{"formula": "Ba2 Cl6 Sr1", "sg": "Immm", "case": "strontium-site lanthanum, 1 of 4 replaced", "xc": "HISS", "calculated widest gap in the density of states around EF [eV]": 5.913, "calculated HOMO-LUMO gap [eV]": 1.278, "net spin magnetic moment per cell [μ_B]": 1, "maximum local spin moment [μ_B]": 0.479}
{"formula": "Co1 O4 Sn1 Zn1", "sg": "Imma", "case": "neutral zinc vacancy, supercell of 28 atoms", "xc": "DFT (r2SCAN)", "net spin magnetic moment per cell [μ_B]": 14, "maximum local spin moment [μ_B]": 2.849}
{"formula": "(001)-oriented Ti1 V3 surface", "sg": "Cmcm", "case": "t_film = 10.5 Å", "xc": "MEAM (force field)", "specific surface energy [J/m2]": 2.5}
{"formula": "(100)-oriented Mg1 Pd4 Pt1 surface", "sg": "Cmmm", "case": "t_film = 5.9 Å", "xc": "HISS", "near-Fermi-level density of states (DOS, window half-width ≈ 0.2 eV) [states/eV per atom]": 0.461}
{"formula": "Ag2 Si1 Te3", "sg": "P2₁/c", "xc": "optB88-vdW", "effective mass of electrons [m_0]": 0.51}
{"formula": "(110)-oriented face-centered cubic platinum surface", "case": "t_film = 9.7 Å", "xc": "r2SCAN+SOC", "electron work function [eV]": 5.2, "measured": "work function 5.5 eV (single crystal, (110) face)"}
{"formula": "Mg2CrMn3S8", "sg": "R-3m", "case": "neutral S vacancy (next to 1 Cr, 1 Mg and 2 Mn), 28-atom cell", "xc": "DFT (PBEsol)", "near-Fermi-level density of states (DOS, window half-width ≈ 0.4 eV) [states/eV per atom]": 0.612, "spin polarisation of the electronic states near the Fermi level [%]": -43.24, "net spin magnetic moment per cell [μ_B]": 21.32, "maximum local spin moment [μ_B]": 3.292}
{"formula": "(101̄0)-oriented Al3 Cu1 Si2 Y3 surface", "sg": "P6̄2m", "case": "t_film = 11.9 Å", "xc": "r2SCAN+SOC", "calculated band-gap energy [eV]": 0.0}
{"formula": "Bi1 Ge2 Sb1 Se5", "sg": "Cm", "case": "neutral antisite bismuth on the antimony sublattice, 36-atom supercell, elemental reference states", "xc": "DFT (r2SCAN)", "defect formation energy [eV]": -0.4}
{"formula": "thorium monocarbide", "case": "film, in (001) orientation,, about 8 Å thick, with yttrium in place of the outermost thorium", "xc": "hybrid DFT (HSE06)", "calculated band-gap energy [eV]": 0.0}
{"formula": "Rh1 Si2 Y2", "sg": "C2/m", "case": "neutral silicon vacancy (next to 3 Rh, 1 Si and 5 Y), 30-atom supercell, elemental reference states", "xc": "DFT (PBEsol)", "defect formation energy [eV]": 2.8}
{"formula": "V6Ni7", "sg": "R-3m", "case": "neutral V vacancy (14-fold site), 52-atom cell", "xc": "DFT (PBEsol)", "near-Fermi-level density of states (DOS, window half-width ≈ 0.4 eV) [states/eV per atom]": 1.247, "spin polarisation of the electronic states near the Fermi level [%]": 1.44, "net spin magnetic moment per cell [μ_B]": 9.831, "maximum local spin moment [μ_B]": 0.959}
{"formula": "(100)-oriented Au2 Zr1 surface", "sg": "I4/mmm", "case": "t_film = 3.5 Å", "xc": "DFT (PBEsol)", "specific surface energy [J/m2]": 1.9}
{"formula": "Ag1 Pt2 Y5", "sg": "I4/mcm", "xc": "TASK", "near-Fermi-level density of states (DOS, window half-width ≈ 0.4 eV) [states/eV per atom]": 0.858}
{"formula": "C1 Y5", "sg": "R3̄m", "case": "neutral carbon self-interstitial, supercell of 24 atoms", "xc": "DFT (r2SCAN)", "largest displacement magnitude among host-lattice atoms [Å]": 0.196}
{"formula": "CsPbIBr2", "sg": "Cmc21", "xc": "DFT (r2SCAN)", "volume per atom [Å³ per atom]": 42}
{"formula": "Ti2WB2", "sg": "P4/mbm", "case": "(100) surface, 6.0 Å film", "xc": "r2SCAN+D3(BJ)-ATM", "electron work function [eV]": 3.9}
{"formula": "In1 Ir4 Sb3 Sr2", "sg": "C222", "case": "antimony-site tin (4-fold site), 1 of 9 replaced", "xc": "DFT (r2SCAN)", "substitution energy E_sub [eV]": 0.2}
{"formula": "Ga1 Hf3 N1", "sg": "Cmcm", "xc": "hybrid DFT (HSE06)", "near-Fermi-level density of states (DOS, window half-width ≈ 0.2 eV) [states/eV per atom]": 0.379}
{"formula": "InAlSe3", "sg": "Cmc21", "xc": "rVV10", "calculated widest gap in the density of states around EF [eV]": 0.715, "calculated HOMO-LUMO gap [eV]": 0.715}
{"formula": "Ni1 O8 Pt3", "sg": "R3̄m", "xc": "DFT (PBEsol)", "remark": "doubtful", "effective mass of electrons [m_0]": 2.24}
{"formula": "(110)-oriented Ag5 Zr1 surface", "sg": "P4/mmm", "case": "t_film = 4.1 Å", "xc": "hybrid DFT (HSE06)", "calculated band-gap energy [eV]": 0.0}
{"formula": "Ag2 Mg2 Sn2 Sr1", "sg": "R3̄m", "xc": "SCAN+rVV10", "near-Fermi-level density of states (DOS, window half-width ≈ 0.2 eV) [states/eV per atom]": 0.220}
{"formula": "(112̄0)-oriented Al1 Ga2 Ni2 surface", "sg": "P3̄m1", "case": "t_film = 6.0 Å", "xc": "DFT (PBEsol)", "near-Fermi-level density of states (DOS, window half-width ≈ 0.2 eV) [states/eV per atom]": 0.489}